cubic Pb3Ir3O11 (space group No. 201), point defect V(O)^× by DFT (r2SCAN) → change in net spin moment caused by a single vacancy 0.02 μ_B
rhombohedral Li3Cd28VSe32 (space group No. 160) by r2SCAN+rVV10 → total magnetic moment per atom 0.00 μB/atom
tetragonal LaAl47Si16 (space group No. 139) by DFT (r2SCAN) → formation energy 0.15 eV/atom
orthorhombic Ti18Al5Sn7N9(100) slab (space group No. 38) by DFT (r2SCAN) → specific surface energy 0.50 J m⁻²
tetragonal silicon(IV) oxide (space group No. 87) by DFT (r2SCAN) → density 1.71 g/cm^3, energy relative to the most stable decomposition products 21 meV per atom, crystal binding energy relative to isolated atoms 6.45 eV/atom; vs experiment: SiO2 (hexagonal quartz-like): density 2.65 g/cm³; SiO2 (α): cohesive energy 1851 kJ/mol (0 K, from formation enthalpies)
rhombohedral Y2OsIr3 (space group No. 166) by DFT (r2SCAN) → mean atomic volume 17.9 Å3/atom
monoclinic Cs2CaSnI6(100) slab (space group No. 14) by r2SCAN+rVV10 → specific surface energy 0.20 J m⁻²
kesterite Ag2CdSnS4(101) slab by r2SCAN+rVV10 → specific surface energy 0.50 J m⁻²
trigonal GeSi4Br2(0001) slab (space group No. 164) by r2SCAN+D4 → specific surface energy 0.10 J m⁻²
tetragonal RbHgBr3 (space group No. 123) by r2SCAN+rVV10 → total magnetic moment per atom 0.00 μB/atom
LaTa2O6 (space group R32) by DFT (r2SCAN) → mean atomic volume 13.7 Å3/atom
orthorhombic NaAuIn4 (space group No. 63) by DFT (r2SCAN) → formation energy -0.27 eV/atom